Task: estimate the PET-MAD-S 1.6 (machine-learned potential) result for rock-salt ScN (Fm-3m) (+3% biaxial strain in the (111) plane, other dimensions held).
Answer: lowest zone-center optical phonon frequency (negative if imaginary) 303.9 1/cm